Computed values

Q: What does r2SCAN+U give for K2NiMo2O8 (Cmce, orthorhombic)?
A: The Neel temperature is 1.3 K, the mean field temperature is 14 K, the Curie Weiss temperature is -11 K, the magnon bandwidth is 1.9 meV and the fastest magnon speed is 1.0 km/s.

Q: What does r2SCAN give for Fe4Ni15Pt (P4/mmm, tetragonal)?
A: The mean Bader charge (Fe) is 0.52 e, the mean Bader charge (Ni) is -0.09 e and the mean Bader charge (Pt) is -0.68 e.